Compound, Symmetry, System, Method, Remark, Harmonic frequency ω [cm-1]
ZrHfO4, Pc, "C-for-O substitution next to a C-for-O substitution (CO–CO), polar orthorhombic phase, Hf and Zr in alternate (001) planes, charge 0, at a 4-fold site of O, C1 symmetry, local vibrational mode: the only one, mainly a stretch of C-C", HSE06 at r²SCAN's lattice, "its lab check passed, but had no case like this", 1437